DFT results

Compound	Case	Theory	Remark	Mean bond length of OH bound to 1 cation (at the face with the lower vacuum level) [Å]	Mean Bader charge of OH bound to 1 cation (at the face with the lower vacuum level) [e]
free-standing (-101) slab of monoclinic (P21/c) ZrO2 with 8 cation layers	3 NH3(ads) per side per cell, cell area 35 Å²	r²SCAN+rVV10	not checked against measurements; some molecules are loosely bound and turn easily; sensitive to the arrangement of H	2.15	-0.73